Simulation summary

We ran r2SCAN+U on TlCa5Co2Se8O24 [C2, monoclinic] and found that its bulk modulus K is 50 GPa.

When the (211) surface of Zr3P [P42/n] is calculated with r2SCAN, the γ_surf is 1.87 J m⁻².

We ran r2SCAN on IrRh5As3 [Amm2, orthorhombic] and found that its density is 11.66 g/cm^3, its energy relative to competing phases is 198 meV atom⁻¹, its cohesion energy is 5.06 eV atom⁻¹ and its N(E_F) is 0.82 per eV per atom.

We ran r2SCAN on NaSbO2 [C2/c] and found that its V/N is 15.3 Å3/atom.

When In24Ag7GeBAs16Se15 [Cm, monoclinic] is calculated with HSEsol, the ΔH_f is -0.37 eV atom⁻¹.

We ran r2SCAN+U on AuCu5Ge5BO18 [P1, triclinic] and found that its ΔH_f is -1.40 eV atom⁻¹.

When a (110) slab of CuPt2B [Immm, orthorhombic] is calculated with r2SCAN, the γ_surf is 1.48 J m⁻².

When Be3LiNaO4 [I4_1/a, tetragonal] is calculated with HSE06, the calculated bandgap is 7.72 eV.